First-principles data

GGA-PBEsol run on Y2CoAgSb2(11-20) surface (R3m), 9.1 Å thin film finished: ionization potential = 3.61 eV
GGA-PBE run on theta-alumina(1 0 0) surface, 5.8 Å thin film finished: ionization potential = 6.98 eV